First-principles data

Task: estimate the DFT-r2SCAN result for the (110) surface of Mn2CoSn (space group F-43m) (8.4 Å film).
Answer: work function 4.38 eV

Q: What does r²SCAN+SOC give for Zr2ZnN (11-20) (space group R-3m) (6.5 Å slab)?
A: The work function is 3.11 eV.